First-principles data

HSE06 predicts that N-Nb2O5 [C2/m] (+3% biaxial strain in the (100) plane) (remark: doubtful: the result may have an error that comes from the set-up or the analysis) has a largest Nb–ligand distance in the first coordination shell of 2.370 Å.
r²SCAN predicts that Co2MoNbRu2 [Cm] (-0.5% isotropic strain within the (001) plane) has a largest Nb–ligand distance in the first coordination shell of 2.971 Å.
r2SCAN+D3(BJ) gives MoNb2S8Ti [Imm2] (0.5 GPa) a largest Nb–ligand distance in the first coordination shell of 2.464 Å and a (V − V_0)/V_0 of -1.131 %.
r²SCAN gives GeNbNi [Pnma] (-1% isotropic strain within the (001) plane) a largest Nb–ligand distance in the first coordination shell of 3.517 Å and an ε_zz (z normal to the (001) plane) of 0.967 %.